Simulation summary

crystal & symmetry & method & formation energy referenced to the I41md phases of BaPdTe and BaPtTe [meV per atom] \\
\hline
Ba4PdPt3Te4 & #5 & hybrid DFT (HSE06) & 0.471 \\